{"compound": "the gas-phase dissociative electron attachment e⁻ + YBr2(NH2) → YBr2⁻ + NH2", "method": "CCSD(T)//ωB97X-D3(BJ)", "remark": "not checked against measurements", "thermodynamic energy threshold E_thr at 0 K [eV]": 2.62}
{"compound": "the gas-phase ion-pair formation e⁻ + HfF4 → HfF3⁺ + F⁻ + e⁻", "method": "CCSD(T)//ωB97X-D3(BJ)", "remark": "not checked against measurements", "thermodynamic energy threshold E_thr at 0 K [eV]": 11.64}
{"compound": "gas-phase EI fragmentation pathway GaF3(CO) + e⁻ → GaF2(CO) + F⁺ + 2e⁻", "method": "CCSD(T)//ωB97X-D3(BJ)", "remark": "not checked against measurements", "thermodynamic energy threshold E_thr at 0 K [eV]": 22.88}
{"compound": "the gas-phase ion-pair formation e⁻ + MoCl3(PMe3)2 → MoCl2(PMe3)2⁺ + Cl⁻ + e⁻", "method": "r2SCAN-D4//ωB97X-D3(BJ)", "remark": "not checked against measurements; a ground state's spin is unsure", "thermodynamic energy threshold E_thr at 0 K [eV]": 5.92}
{"compound": "the gas-phase dissociative electron attachment e⁻ + CHCl → CH⁻ + Cl", "method": "B2GP-PLYP-D3(BJ)//ωB97X-D3(BJ)", "remark": "not checked against measurements; a ground state's spin is unsure", "thermodynamic energy threshold E_thr at 0 K [eV]": 2.73}
{"compound": "gas-phase EI fragmentation GaF2I + e⁻ → [GaF2]⁺ + I + 2e⁻", "method": "ωB97M-V//ωB97X-D3(BJ)", "remark": "not checked against measurements", "thermodynamic energy threshold E_thr at 0 K [eV]": 12.09}
{"compound": "dissociative electron attachment to gas-phase PCl2 yielding Cl⁻ and PCl", "method": "PBE0-D3(BJ)//ωB97X-D3(BJ)", "remark": "not checked against measurements", "thermodynamic energy threshold E_thr at 0 K [eV]": -0.15}
{"compound": "gas-phase dissociative electron attachment e⁻ + WF5(OiPr) → WF5⁻ + OiPr", "method": "B2GP-PLYP-D3(BJ)//ωB97X-D3(BJ)", "remark": "not checked against measurements", "thermodynamic energy threshold E_thr at 0 K [eV]": 1.98}
{"compound": "the gas-phase dissociative ionization e⁻ + FeCp(SiH3)(CO)2 → Fe(SiH3)(CO)2 + Cp⁺ + 2 e⁻", "method": "B2GP-PLYP-D3(BJ)//ωB97X-D3(BJ)", "remark": "not checked against measurements; the double hybrid and the other functionals disagree; a ground state's spin is unsure", "thermodynamic energy threshold E_thr at 0 K [eV]": 13.41}
{"compound": "dissociative electron attachment to gas-phase CHCl yielding Cl⁻ and CH", "method": "B2GP-PLYP-D3(BJ)//ωB97X-D3(BJ)", "remark": "not checked against measurements; a ground state's spin is unsure", "thermodynamic energy threshold E_thr at 0 K [eV]": 0.41}
{"compound": "gas-phase negative ion formation via e⁻ + HfCl3(OAc) → HfCl2(OAc)⁻ + Cl", "method": "r2SCAN-D4//ωB97X-D3(BJ)", "remark": "not checked against measurements", "thermodynamic energy threshold E_thr at 0 K [eV]": 4.33}
{"compound": "gas-phase ion-pair formation e⁻ + WCl5(OEt) → WCl4(OEt)⁺ + Cl⁻ + e⁻", "method": "B2GP-PLYP-D3(BJ)//ωB97X-D3(BJ)", "remark": "not checked against measurements", "thermodynamic energy threshold E_thr at 0 K [eV]": 6.69}
{"compound": "electron-attachment-induced CO loss from gas-phase Pd(CO)2 giving Pd(CO)⁻", "method": "ωB97M-V//ωB97X-D3(BJ)", "remark": "not checked against measurements", "thermodynamic energy threshold E_thr at 0 K [eV]": 1.00}
{"compound": "gas-phase dissociative ionization e⁻ + Ge(OMe)3 → Ge(OMe)2 + OCH3⁺ (rearranged) + 2 e⁻", "method": "ωB97M-V//ωB97X-D3(BJ)", "remark": "not checked against measurements", "thermodynamic energy threshold E_thr at 0 K [eV]": 8.56}
{"compound": "gas-phase dissociative ionization e⁻ + AuMe(CO) → AuMe + CO⁺ + 2 e⁻", "method": "B2GP-PLYP-D3(BJ)//ωB97X-D3(BJ)", "remark": "not checked against measurements", "thermodynamic energy threshold E_thr at 0 K [eV]": 15.51}
{"compound": "gas-phase negative ion formation via e⁻ + CH2FCF3 → CF3CH2⁻ + F", "system": "parent molecule: 1,1,1,2-tetrafluoroethane", "method": "ωB97M-V//ωB97X-D3(BJ)", "remark": "not checked against measurements", "thermodynamic energy threshold E_thr at 0 K [eV]": 3.24}
{"compound": "gas-phase ion-pair formation e⁻ + SiH2(NCMe) → SiH2⁻ + MeCN⁺ + e⁻", "system": "NCMe: acetonitrile", "method": "r2SCAN-D4//ωB97X-D3(BJ)", "remark": "not checked against measurements", "thermodynamic energy threshold E_thr at 0 K [eV]": 11.45}
{"compound": "gas-phase dissociative electron attachment e⁻ + WO2Me2 → WO2Me⁻ + CH3", "method": "CCSD(T)//ωB97X-D3(BJ)", "remark": "not checked against measurements; some of this molecule's thresholds have a large triples correction", "thermodynamic energy threshold E_thr at 0 K [eV]": 1.50}
{"compound": "gas-phase EI fragmentation pathway SCl3 + e⁻ → SCl2 + Cl⁺ + 2e⁻", "method": "r2SCAN-D4//ωB97X-D3(BJ)", "remark": "not checked against measurements", "thermodynamic energy threshold E_thr at 0 K [eV]": 14.20}
{"compound": "gas-phase dissociative electron attachment e⁻ + InMe(PH3) → In(PH3)⁻ + CH3", "method": "CCSD(T)//ωB97X-D3(BJ)", "remark": "not checked against measurements", "thermodynamic energy threshold E_thr at 0 K [eV]": 1.93}
{"compound": "gas-phase dissociative ionization e⁻ + CH2NHMe → NHMe⁺ (rearranged) + CH2 + 2 e⁻", "system": "parent molecule: methylaminomethyl radical", "method": "CCSD(T)//ωB97X-D3(BJ)", "remark": "not checked against measurements", "thermodynamic energy threshold E_thr at 0 K [eV]": 10.14}
{"compound": "gas-phase ion-pair formation e⁻ + ZnMe(OEt) → ZnMe⁻ + OEt⁺ (rearranged) + e⁻", "method": "r2SCAN-D4//ωB97X-D3(BJ)", "remark": "not checked against measurements", "thermodynamic energy threshold E_thr at 0 K [eV]": 9.24}
{"compound": "the gas-phase dissociative electron attachment e⁻ + TiCp2Me2 → TiCp2Me + CH3⁻", "method": "B2GP-PLYP-D3(BJ)//ωB97X-D3(BJ)", "remark": "not checked against measurements", "thermodynamic energy threshold E_thr at 0 K [eV]": 2.01}
{"compound": "gas-phase dissociative ionization e⁻ + ZnCl(acac) → Zn(acac)⁺ + Cl + 2 e⁻", "system": "acac: acetylacetonato", "method": "ωB97M-V//ωB97X-D3(BJ)", "remark": "not checked against measurements", "thermodynamic energy threshold E_thr at 0 K [eV]": 11.40}